Simulation summary

Task: estimate the MACE-MPA-0 (machine-learned potential) result for RbCoO6Cl (P312).
Answer: incompressibility 59 GPa

Task: estimate the PBEsol+SOC result for Ni8N (Fm-3m) (+0.5% uniaxial strain along [001]).
Answer: magnetization M 0.25 μB/atom

Q: What does r2SCAN give for Ca4Zr4O11 (Amm2)?
A: The volumetric mass density is 4.377 g/cc, the average nearest-neighbor distance is 2.145 Å, the lattice parameter a is 8.159 Å, the lattice constant b is 8.080 Å, the length of lattice vector c is 8.071 Å and the average distance from the Ca site to the atoms in its nearest-neighbour shell is 2.632 Å.

Q: What does PBEsol give for InAlAsSb (P21/m)?
A: The cell volume per atom is 23.5 A^3/atom.